At the r2SCAN+rVV10 level, the band of the Si-O stretch of O bonded to Mo and Si (mixed with the Mo-O stretch of O bonded to Mo and Si; one mode per cell) at the reacting site after the step O-MoCl4* + NH3 → O-MoCl3(NH2)* + HCl (earlier: MoCl5 binds at O-H and loses Cl as HCl) on α-cristobalite SiO2(101) surface with 4.9 single silanol groups per nm² (simulation cell of 1.6 nm²) (remark: the product may have lower forms) shows a mean internuclear distance r of the bonds taking part in the stretch of 1.662 Å, a Cartesian IFC between the bonded atoms in the bond direction of 16.5 eV/Å² and a share of the assigned vibration in the band of 52 %.